2×1 reconstructed Si0.5Ge0.5(100) surface, each dimer atom bearing one H, with F substituted for H at a density of 1.6 per square nanometre, recoil ejection of SiF from the surface, single trajectory, E_recoil = 7.872 eV, SiF kicked collectively along the outward normal, 1 Si–Si + 2 Si–Ge bonds to the surface, Si depth 1.55 Å below the top atom, cell area 1.22 nm², 0 K by r2SCAN molecular dynamics => backward pull on the SiF unit 10.3 fs into the trajectory 3.61 eV/Å, backward pull on the SiF unit 19.3 fs into the trajectory 4.34 eV/Å, backward pull on the SiF unit 32.8 fs into the trajectory 2.17 eV/Å, backward pull on the SiF unit 47.8 fs into the trajectory 0.95 eV/Å, backward pull on the SiF unit 64.3 fs into the trajectory 1.13 eV/Å, backward pull on the SiF unit 83.8 fs into the trajectory 1.03 eV/Å
Al on Si's site with added H near the interface of nitrided SiO2 on the polar faces of 4H-SiC, depth 0.5 Å into 4H-SiC measured from interface 1, the (0001) Si face of 4H-SiC facing nitrided SiO2 by HISS (remark: one site in one model; a metastable level in HSE06; the same calculation in HSE06 missed its lab check) => Fermi level above the 4H-SiC VBM at which charge states -1 and -2 have equal formation energy 2.31 eV
reaction Ru(Me-amd)2(CO)2* → Ru(Me-amd)(CO)2* + Me-amd* on Ru(0001) precovered with 5.0 O per nm², 1.59 nm² cell, Me-amd: N,N'-dimethylacetamidinate by RPBE//rev-vdW-DF2 (remark: the clean surface was searched harder than the layer) => transition-state energy relative to that on the clean surface, both referenced to the gas phase 1.59 eV
the gas-phase oxidative addition Rh(MeCp) + CH4 → RhH(MeCp)(CH3) by transition-state theory with Eckart tunneling on PW6B95-D3(BJ)//ωB97X-D3(BJ) (remark: the same calculation in ωB97M-V missed its lab check on rates; needs a change of spin, so may be far slower; may be far slower at low pressure) => log10(k∞/cm³ molecule⁻¹ s⁻¹) at 100 °C on the singlet surface -15.3, log10(k∞/cm³ molecule⁻¹ s⁻¹) at 200 °C on the singlet surface -14.9, log10(k∞/cm³ molecule⁻¹ s⁻¹) at 300 °C on the singlet surface -14.6, log10(k∞/cm³ molecule⁻¹ s⁻¹) at 400 °C on the singlet surface -14.3
ZnGaInO$_4$ (P2/m), Tc replacing Ga, Ga and Zn ordered in rows, charge 0, spin 2, about Cs symmetry, nucleus: Tc with 5 O at 2.00 to 2.20 Å, part of the defect and with the most spin by PBEsol on HSE06 geometries (remark: transition-metal guests' couplings missed their lab check; the orbital term is left out, and may be large) => isotropic ⁹⁹Tc hyperfine coupling a -99.6 MHz, ⁹⁹Tc dipolar hyperfine constant b (A∥ = a + 2b) -24.3 MHz
reaction of WCl5(g) with 5/2 Al(CH3)3(g) to give W(s), 5/2 Al(CH3)Cl2(g) and 5/2 C2H6(g) by r2SCAN+rVV10//rev-vdW-DF2 (remark: this method missed its lab check, putting depositions too far uphill) => ΔE_elec of reaction -6.56 eV, reaction free energy ΔG(T = 200 °C, pi = 1 bar for each gas) -6.84 eV, reaction free energy ΔG(T = 300 °C, pi = 1 bar for each gas) -6.93 eV, reaction free energy ΔG(T = 400 °C, pi = 1 bar for each gas) -7.02 eV
NH3 adsorbed on the Si-terminated NbSi2(10-12) surface pre-covered by 5.9 N nm⁻², simulation cell of 1.53 nm² in the surface plane by optB88-vdW//rev-vdW-DF2 (remark: the same calculation in rev-vdW-DF2 missed its lab check on clean surfaces; the surface itself rearranges; the layer rearranges into a lower form than its reference; an adsorbed state may be short-lived) => surface binding energy of the adsorbate, Eb (negative if bound) -1.08 eV, change in adsorbate binding energy from the clean surface (positive = weakened, negative = strengthened) -0.19 eV
an N dangling bond (backed by two Si) with added F near the interface of Si3N4 on Si(001), 4.4 Å into the amorphous Si3N4 from interface 1 by r²SCAN (remark: one site in one model; the site was built around H, so may be tight; a lower structure may be missing; not checked against measurements) => F binding energy (positive if bound) relative to interstitial F 4.5 Å into amorphous Si3N4, Fermi level at the VBM of Si -1.01 eV, fluorine binding energy relative to the interstitial 4.5 Å inside amorphous Si3N4, with the Fermi level at the middle of the Si band gap (positive if bound) -1.77 eV, E_bind(F) referenced to F interstitial 4.5 Å deep in a-Si3N4, EF = EC of Si, positive for binding -2.53 eV
cubic Cu (Fm-3m, #225), suspended (110)-oriented film, 1.14 nm in thickness,, slab of 9 atomic layers, ordered H adlayer (5.5 atoms/nm²) on the top surface by r²SCAN (remark: this method missed its lab check on elements' work functions) => mean work function φ (upper and lower surfaces) 4.71 eV
β-Ga2O3, Cl substitutional on O paired with a Ca substitutional on Ga (Cl_O–Ca_Ga), charge +1, spin 1/2, on the O site with 3 Ga at a mean 1.91 Å and the Ga site with 6 O at a mean 2.00 Å, about C1 symmetry, nucleus: O with 2 Ga at 1.91 to 2.07 Å and 1 Ca at 2.36 Å, with the most spin by PBEsol on HSE06 geometries => ¹⁷O isotropic hyperfine coupling constant -22.7 MHz, ¹⁷O dipolar hyperfine coupling T (A∥ = a_iso + 2T) -79.0 MHz, ¹⁷O quadrupole coupling constant -6.97 MHz, Voronoi atomic spin population ρ 0.542 electrons
sapphire (Al2O3), La substitutional on Al paired with a Ca substitutional on Al (La_Al–Ca_Al), charge 0, spin 1/2, about C1 symmetry, nucleus: O with 4 Al at 1.84 to 1.98 Å, 2.74 Å from the atom with the most spin by HSE => smallest-magnitude principal value of the ¹⁷O hyperfine tensor 0.14 MHz, principal component of A(¹⁷O) with the second-largest magnitude 0.15 MHz, ¹⁷O principal hyperfine coupling constant (largest in magnitude) -10.9 MHz, A_iso^core(¹⁷O) 2.88 MHz
aminated monoclinic HfO2(001) (bridging NH2: 3.8 nm⁻², bridging OH: 3.8 nm⁻²), surface N atom (bonded to 2 H, O and Hf; donating an H bond to F; 0.2 Å above the adsorbate-free surface's top heavy atom) beside reacted ClF3 (split into ClF (with no bond to the surface) and 2 × F (on Hf)), coverage = 0.95/nm2 by r2SCAN ΔSCF on r2SCAN+rVV10 geometries (remark: its lab check passed, but had no case like this; the surface is metastable, as it has a lower form; other products may be lower; less sure, as electrons probably drifted into a level that the hole pulls down) => EB(N 1s) (adsorbate-free surface E_vac = 0, calibrated to one experimental line) 405.75 eV
amorphous Ga-Zn-O with Ga:Zn = 1:2, O atom (bonded to 1 Ga and 2 Zn; 3.75 Å from the defect) at an O vacancy (charge +2; the missing O was bonded to 3 Zn; nearest metals Zn at 2.1 Å, Zn at 2.7 Å, Zn at 2.7 Å, Ga at 3.2 Å and Zn at 3.3 Å) by r²SCAN (remark: not checked against measurements; a learned potential made the glass; includes a lasting rearrangement of the glass; without the cell's charged background, about 0.2 eV higher per unit of positive charge; with the core hole its sign may differ) => initial-state O 1s core-level shift (CLS) from the mean O binding energy in the defect-free film -0.59 eV, initial-state ΔBE(O 1s) vs. the same atom without the defect -0.51 eV
Mg adatom on free-standing 1L 1H-MoSe2 with a V_Mo + 3V_Se defect complex of adjacent sites, cut from the upper face, adsorption geometry, approach from the underside by r2SCAN+rVV10 => net atomic charge of Mg from Bader analysis 1.58 e, site-projected moment of Mg (Hirshfeld scheme) 0.00 Bohr magnetons, total spin magnetic moment 0.0 Bohr magnetons, shortest Mg-Se distance 2.51 angstrom, shortest Mg-Mo distance 2.92 angstrom
Sn adatom on a free-standing 1T-TiS2 monolayer containing a single top-layer S vacancy by RPBE on r2SCAN+rVV10 geometries (remark: the same calculation in r2SCAN+rVV10 missed its lab check) => relative energy of the deepest site (zero: adatom on pristine sheet) 0.26 eV
a shorted capacitor of wurtzite Al0.67Sc0.33N (0001) on Mo(110) and under Al(111), 8 cation planes thick, ordered alloy with zigzag chains of the rarer cation, bcc Mo and fcc Al strained to fit the film, abrupt single-domain model by PBEsol on r2SCAN+rVV10 geometries (remark: not checked against measurements; an electrode reconstructed; such voltages were far off in lab checks, mostly with the wrong sign) => top-minus-bottom electron barrier asymmetry at D = 0, expressed as a voltage -0.19 V